Computed values

With ωB97M-V//r2SCAN+rVV10, we obtain for the reaction [C2H5O]* + Hf(MeCp)2Me(OMe) → Me* + [C2H5O]Hf(MeCp)2(OMe) (Hf(MeCp)2Me(OMe) = methoxo(methyl)bis(methylcyclopentadienyl)hafnium) at a full inhibitor layer of ethanol (bound by EtOH + OH* → C2H5O* + H2O; 5.9 per nm²) on a-HfO2 (6.7 OH/nm²) (1.19 nm² cell) (remark: not checked against measurements; one patch of a glass that a learned potential made) a reaction energy with the products still adsorbed, referenced to the separated reactants of -0.09 eV and a net reaction energy with reactants and products at infinite separation of 0.64 eV.

Calculations on the reaction Ru(PhEt)(Et-chd) → Ru(PhEt)* + Et-chd (Ru(PhEt)(Et-chd) = (1-ethyl-1,4-cyclohexadiene)(ethylbenzene)ruthenium) on amorphous Al2O3 with 7.2 F per nm² (1.11 nm² cell) with HSE06-D3(BJ)//r2SCAN+rVV10 (remark: not checked against measurements; one patch of a glass that a learned potential made; the slab has a lower form) yield a reaction energy with the products still adsorbed, referenced to the separated reactants of 0.31 eV, a net reaction energy with reactants and products at infinite separation of 0.87 eV and a desorption energy E_des of the gas-phase product of 0.56 eV.

With r2SCAN+rVV10, we obtain for the reaction HfI4 → HfI3* + I* at a full inhibitor layer of aniline (bound by aniline → C6H6N* + ½ H2; 2.7 per nm²), less one molecule per cell, on W (110), bare (1.48 nm² cell) (remark: not checked against measurements; other bonds change too) a reaction energy with the products still adsorbed, referenced to the separated reactants of -3.55 eV.

Calculations on the reaction AlH3(NMe3) → AlH3* + NMe3 (AlH3(NMe3) = trihydrido(trimethylamine)aluminium) at a full inhibitor layer of (dimethylamino)trimethylsilane (bound by SiMe3(NMe2) + H* → SiC3H9* + C2H7N; 2.8 per nm²) on a-SiO2 (4.1 OH/nm²) (1.45 nm² cell) with rev-vdW-DF2//r2SCAN+rVV10 (remark: not checked against measurements; one patch of a glass that a learned potential made; the slab has a lower form) yield a net reaction energy with reactants and products at infinite separation of 0.66 eV.

Calculations on the reaction Hf(NMe2)4 → C8H23HfN4* + H* (by C-H scission; Hf(NMe2)4 = tetrakis(dimethylamido)hafnium) at a full inhibitor layer of butanal (bound by butanal → C4H7O* + ½ H2; 5.4 per nm²), less one molecule per cell, on Pt (111), bare (1.67 nm² cell) with optB88-vdW//r2SCAN+rVV10 (remark: not checked against measurements; a product has no bond to the surface, and might desorb; the reference layer relaxed to a lower form) yield a reaction energy with the products still adsorbed, referenced to the separated reactants of -0.47 eV.

With optB88-vdW//r2SCAN+rVV10, we obtain for the reaction O-H* + MoCl5 → O-MoCl4* + HCl at a full inhibitor layer of (dimethylamino)trimethylsilane (bound by SiMe3(NMe2) + H* → SiC3H9* + C2H7N; 2.7 per nm²), less one molecule per cell, on native oxide of molybdenum, modeled as amorphous MoO3 with 4.1 OH per nm² (1.46 nm² cell) (remark: not checked against measurements; one patch of a glass that a learned potential made) a net reaction energy with reactants and products at infinite separation of -0.18 eV.

With r2SCAN+rVV10, we obtain for the reaction O-H* + Ru(tmm)(CO)3 → O-Ru(CO)3(tmm·H)* (Ru(tmm)(CO)3 = tricarbonyl(trimethylenemethane)ruthenium) on GaN(0001) with θ(OH) = 0.75 and θ(H2O) = 0.25 per top-layer Ga atom (1.05 nm² cell) (remark: not checked against measurements; includes a surface proton's move; other bonds change too; the polar slab has an unscreened field; the slab has a lower form) an energy of the adsorbed products relative to the separated reactants, with surface annealing of -0.01 eV.

Calculations on the reaction Ru(tmm)(CO)3 → C7H5O3Ru* + H* (by C-H scission; Ru(tmm)(CO)3 = tricarbonyl(trimethylenemethane)ruthenium) at a full inhibitor layer of butyl(dimethylamino)dimethylsilane (bound by SiMe2(nBu)(NMe2) → SiC8H20N* + ½ H2; 1.9 per nm²) on bare Ru(0001) (1.57 nm² cell) with optB88-vdW//r2SCAN+rVV10 (remark: not checked against measurements; no path to this product was searched; the inhibitors move aside, over an unknown barrier) yield a reaction energy with the products still adsorbed, referenced to the separated reactants of -2.80 eV.

With r2SCAN+rVV10, we obtain for the reaction Hf(NMe2)4 → Hf(NMe2)3* + NMe2* (Hf(NMe2)4 = tetrakis(dimethylamido)hafnium) on bare TaN(100) (cubic, distorted) (1.54 nm² cell) (remark: not checked against measurements; a structure isn't fully relaxed; the ideal slab's distortion is peculiar to this cell) a reaction energy with the products still adsorbed, referenced to the separated reactants of -4.38 eV.

Calculations on the reaction [C6H12BO2]* + MoCl5 → Cl* + [C6H12BO2]MoCl4* at a full inhibitor layer of pinacolborane (bound by HBpin → BC6H12O2* + ½ H2; 2.6 per nm²) on Mo (110), bare (1.54 nm² cell) with r2SCAN+rVV10 (remark: not checked against measurements) yield a reaction energy with the products still adsorbed, referenced to the separated reactants of -3.14 eV.

Calculations on the reaction Hf(NO3)4 → Hf(NO3)3* + NO3* on (0001) surface of wurtzite CoO bearing 5.7 bridging OH groups per square nanometre, representing cobalt native oxide (1.40 nm² cell) with optB88-vdW//r2SCAN+rVV10 (remark: not checked against measurements; this method nearly closes the oxide's gap) yield a reaction energy with the products still adsorbed, referenced to the separated reactants of -2.99 eV.

Calculations on the reaction Mo(CO)6 → Mo(CO)5* + CO* at a full inhibitor layer of bis(dimethylamino)dimethylsilane (bound by SiMe2(NMe2)2 → SiC4H12N* + C2H6N*; 1.1 per nm²) on bare TiN(100) (1.78 nm² cell) with rev-vdW-DF2//r2SCAN+rVV10 (remark: not checked against measurements) yield a reaction energy with the products still adsorbed, referenced to the separated reactants of -0.04 eV.

With HSE06-D3(BJ)//r2SCAN+rVV10, we obtain for the reaction Mo(NMe2)3* + H2 → MoH(NMe2)2* + HNMe2 on Cu2O(100) with 5.6 bridging OH per nm² (a model of copper's native oxide), carrying the product of O-H* + Mo(NMe2)4 → O-Mo(NMe2)3* + HNMe2 (1.43 nm² cell) (remark: not checked against measurements; a structure isn't fully relaxed) a net reaction energy with reactants and products at infinite separation of 0.79 eV and a desorption energy E_des of the gas-phase product of 0.86 eV.

Calculations on the reaction Ru(EtCp)2 → C14H17Ru* + H* (by C-H scission; Ru(EtCp)2 = bis(ethylcyclopentadienyl)ruthenium) at a full inhibitor layer of 1,2,4-triazole (bound by triazole → C2H2N3* + ½ H2; 5.4 per nm²), less one molecule per cell, on Cu (111), bare (1.48 nm² cell) with optB88-vdW//r2SCAN+rVV10 (remark: not checked against measurements; the inhibitors move aside, over an unknown barrier) yield a reaction energy with the products still adsorbed, referenced to the separated reactants of 0.85 eV.

Calculations on the reaction Si3H8 → SiH(SiH3)2* + H* (opening one of the surface's Si-Ge bonds) on hydrogen-passivated Si0.5Ge0.5(100)-(2×1) surface with a single H on every dimer atom (1.22 nm² cell) with ωB97M-V//r2SCAN+rVV10 (remark: not checked against measurements; one random arrangement of the alloy) yield a reaction energy with the products still adsorbed, referenced to the separated reactants of -0.57 eV.

With ωB97M-V//r2SCAN+rVV10, we obtain for the reaction [C2H5S2]* + Ru(tmm)(CO)3 → [C2H5S2]Ru(tmm)(CO)2* + CO (Ru(tmm)(CO)3 = tricarbonyl(trimethylenemethane)ruthenium) at a full inhibitor layer of 1,2-ethanedithiol (bound by ethanedithiol + NH2* → C2H5S2* + NH3; 3.4 per nm²) on amorphous Si3N4 with 4.3 NH2 and 4.3 NH per nm² (1.16 nm² cell) (remark: not checked against measurements; its edge-sharing tetrahedra may be unusually reactive; one patch of a glass that a learned potential made; the reference layer relaxed to a lower form; the slab has a lower form) a reaction energy with the products still adsorbed, referenced to the separated reactants of -0.11 eV and a net reaction energy with reactants and products at infinite separation of 0.13 eV.

Calculations on the reaction [C6H6N]* + MoCl5 → Cl* + [C6H6N]MoCl4 at a full inhibitor layer of aniline (bound by aniline + OH* → C6H6N* + H2O; 4.9 per nm²), less one molecule per cell, on wurtzite-phase ZnO(0001) hydroxylated to a coverage of 5.6 bridge-bonded OH per nm² (1.44 nm² cell) with HSE06-D3(BJ)//r2SCAN+rVV10 (remark: not checked against measurements; other bonds change too; the polar slab has an unscreened field; the reference layer relaxed to a lower form) yield a net reaction energy with reactants and products at infinite separation of -0.36 eV.

With optB88-vdW//r2SCAN+rVV10, we obtain for the reaction O-H* + MoO2Cl2 → O-MoO2Cl* + HCl at a full inhibitor layer of (dimethylamino)trimethylsilane (bound by SiMe3(NMe2) + H* → SiC3H9* + C2H7N; 2.3 per nm²) on hydroxylated rutile SnO2(110), with 4.7 terminal OH and 4.7 bridging OH per nm² (1.29 nm² cell) (remark: not checked against measurements; sensitive to the slab's thickness) a net reaction energy with reactants and products at infinite separation of 1.00 eV.